Simulation summary

At the r²SCAN+rVV10 level, the etch step (*O)3SiF + PF5(g) → (*O)2SiF2 + *OPF4 (PF5 breaking the Si-O back bond) on a-SiO2 (4.1 OH/nm²) (Si site with initial bond lengths Si-F 1.58 Å and Si-O 1.60, 1.61, 1.63 Å, breaking the 1.60 Å bond, 1.45 nm² cell) (remark: one patch of a glass that a learned potential made; one site of one small amorphous model; the reference surface relaxed to a lower form; the surface is metastable, as it has a lower form) shows a length of the newly formed Si–F bond in the product of 1.56 Å and a length of the newly formed O–P bond in the product of 1.56 Å.
According to r²SCAN+rVV10, the etch step F(g) → F (on the site's own Si), with the surface's Si-Si parted (the first reaction of F• near the Si-Si dimer bond of (*Si)2(*SiF)SiF; biaxially strained by -2%) on (100) silicon with a 2×1 dimer reconstruction and every dimer atom singly F-terminated (lateral cell size: 1.14 nm²) has a length of the newly formed Si–F bond in the product of 1.60 Å.